Calculated properties

## LiH3S2 (No. 12)
rev-vdW-DF2 results
energy of formation: -0.48 eV/atom

## ordered Hf0.2Zr0.2Ti0.6N (No. 107), neutral titanium-on-hafnium antisite (TiHf), 50-atom supercell
r2SCAN results
mean outward shift of the defect site's first shell of neighbours: -0.027 Å
largest shift of a host atom: 0.045 Å